[r2SCAN] Sn on Si's site near the interface of SiO2 on Si0.75Ge0.25(001) strained to Si, 1.1 Å into the amorphous SiO2 from interface 1, at a site bonded to 4 O, Fermi level at the VBM of Si0.75Ge0.25, against grey Sn and Si (remark: one site in one model; not checked against measurements): defect formation energy E_f for q = 0 = 4.11 eV, defect formation energy E_f for q = -1 = 5.61 eV, defect formation energy E_f for q = -2 = 5.95 eV
[r2SCAN+rVV10] Mo vacancy near the amorphous SiO2/monolayer MoS2 interface, 3.1 Å into the monolayer MoS2 from interface 2, at a site bonded to 6 S, Fermi level at the VBM of monolayer MoS2, against bcc Mo (remark: one site in one model; not checked against measurements): defect formation energy E_f for q = -2 = 9.46 eV
[RPBE//rev-vdW-DF2] Al(C2H5)2Cp adsorbed on Al/Cu-terminated θ-CuAl2(101) (remark: the same calculation in rev-vdW-DF2 missed its lab check): formation energy (against Al(C2H5)2Cp(g)) = 0.06 eV, formation energy, ΔE_form, using solid Al, CH4 gas and H2 gas as references = 9.80 eV
[HISS] oxygen at an interstitial site near the junction of orthorhombic-phase Hf0.5Zr0.5O2(100) and amorphous Al2O3, 4.4 Å into the amorphous Al2O3 from interface 1, bonded to 3 Al at charge 0, bonded to 3 Al at charge -2, Fermi level at the VBM of orthorhombic Hf0.5Zr0.5O2, against O2 molecules (remark: one site in one model; a charge may be bound only by the small cell; its depth differs with its charge; not checked against measurements): defect formation energy E_f for q = -1 = 4.34 eV
[optB88-vdW//rev-vdW-DF2] adsorbed cyclopentadienyl on the Pt(111) surface (remark: the same calculation in rev-vdW-DF2 missed its lab check): formation energy with CH4(g) and H2(g) as reference states = 4.04 eV
[optB88-vdW//rev-vdW-DF2] CH3CH2O adsorbed on Mo(110) precovered with 1.1 PhMe per nm², surface cell area 1.75 nm² (remark: the same calculation in rev-vdW-DF2 missed its lab check on clean surfaces): ΔE_f (vs. CH4(g), H2O(g), H2(g)) = -0.21 eV
[HISS] oxygen interstitial close to the amorphous SiO2/amorphous InGaZnO4 interface, 5.1 Å into the amorphous InGaZnO4 from interface 1, bonded to 1 O at charge +2, bonded to 1 Ga + 1 In + 1 Zn at charge 0, Fermi level at the VBM of amorphous InGaZnO4, against O2 molecules (remark: one site in one model; includes a wider rearrangement of the stack; not converged with the cell's size; its depth differs with its charge; not checked against measurements): defect formation energy E_f for q = +2 = -3.01 eV
[HSE06] In on As's site near the interface of HfO2 on In-terminated InAs(001), 5.0 Å into the InAs from interface 2, the lower cation-terminated (001) face of InAs against HfO2, at a site bonded to 4 In, Fermi level at the VBM of InAs, against tetragonal In and grey As (remark: one site in one model; a hybrid's energy for a metal is a doubtful reference; not checked against measurements): defect formation energy E_f for q = +2 = 2.42 eV, defect formation energy E_f for q = +1 = 2.34 eV, defect formation energy E_f for q = 0 = 2.51 eV, defect formation energy E_f for q = -1 = 2.98 eV, defect formation energy E_f for q = -2 = 3.77 eV
[RPBE//rev-vdW-DF2] IrCl on Al/Ir-terminated IrAl(110) with 6.8 preadsorbed Al(CH3) per nm², surface cell area 1.02 nm² (remark: the same calculation in rev-vdW-DF2 missed its lab check on clean surfaces): formation energy, ΔE_form, using solid Ir, HCl gas and H2 gas as references = -1.09 eV, shift in adsorption energy vs. the clean surface (positive if weaker) = -1.30 eV
[rev-vdW-DF2] Rh(CH2CHCH) adsorbed on Rh(100) (remark: this method missed its lab check): formation energy, ΔE_form, using solid Rh, CH4 gas and H2 gas as references = 2.83 eV
[HISS] near-interface Si vacancy in HfO2/Si(001), 4.6 Å into the Si from interface 2, the lower (001) face of Si against HfO2, at a site bonded to 4 Si, Fermi level at the VBM of Si, against Si (remark: one site in one model; not checked against measurements): defect formation energy E_f for q = +2 = 3.85 eV, defect formation energy E_f for q = +1 = 3.81 eV, defect formation energy E_f for q = 0 = 4.00 eV
[rev-vdW-DF2] CH2CC(O)O adsorbed on Ir(100) (remark: this method missed its lab check): ΔE_f (vs. CH4(g), H2O(g), H2(g)) = 3.13 eV